DFT results

formula	space group	system	theory	result
CaAl2Te2Se2	#30	-	DFT-HSE06	theoretical energy band gap 2.7 eV
K2H6SiO6	R-3	-	DFT-PBEsol	bulk elastic modulus 42 GPa
Ca3In2Al	#65	-	DFT-r2SCAN	mean atomic volume 27 Å^3/atom
Ti2Ru	P-3m1	-	DFT-r2SCAN	magnetic moment per atom 0.4 Bohr magnetons per atom
ilmenite-type MgGeO3	-	-	PET-OMat-S+D3(BJ) (machine-learned potential)	average lattice thermal conductivity at 300 K 15.25 W/(m·K); lattice thermal conductivity perpendicular to the c axis at 300 K 16.11 W/(m·K); lattice thermal conductivity κ_L along c at 300 K 13.55 W/(m·K); average κ_L at 300 K (isotopically pure) 15.66 W/(m·K)
Ti2TaVC4	#166	-	DFT-r2SCAN	density of states within about 0.2 eV of the Fermi energy 0.318 states/eV per atom
SbN9	#148	at 4 GPa	rVV10	lowest optical phonon frequency at Γ (imaginary shown as negative) 74.78 1/cm
Ba3In2O6	#139	+4.5% shear strain between [110] and [001]	DFT-PBEsol	strain-induced change in total energy 4.169 meV/atom; σ_shear 1.742 GPa
Ga2AlPSb2	P3m1	-1.5% uniaxial strain along [1-100]	r2SCAN+SOC	theoretical energy band gap 0.0 eV
AlSi3C3N	#6	-	SCAN+rVV10	mean atomic volume 10 Å^3/atom
YScGe2O7	#5	-0.8% biaxial strain in the (001) plane	DFT-HSE06	theoretical energy band gap 6.1 eV
KNaTl2O2	#8	-	DFT-r2SCAN	CBM effective mass 0.41 m₀
NbAu2	#191	-	DFT-r2SCAN	density of states within about 0.4 eV of the Fermi energy 0.326 states/eV per atom
BeZn2STe2	#186	-	PET-OMat-S+D3(BJ) (machine-learned potential)	stiffness matrix element C44 22.57 GPa; Voigt-Reuss-Hill Poisson ratio ν_VRH 0.289; polycrystalline P-wave velocity 4.338 km/s; transverse acoustic velocity v_T in polycrystalline form 2.361 km/s; Debye temperature (elastic) 275.4 K
Ag2SnS2Te	#36	-	mBJ	hole effective mass (harmonic mean over directions) 0.389 m₀
Cs2Al2Se3S	#6	-	DFT-r2SCAN	mass per unit volume 3.247 g/cm³; average distance from each atom to its closest neighbor 2.647 Å; a 7.511 Å; b 6.035 Å; cell length c 7.577 Å; conventional unit-cell parameter β 118.8 °